DFT results

Ta2Re (I4/mmm); r2SCAN meta-GGA; compression modulus 263 GPa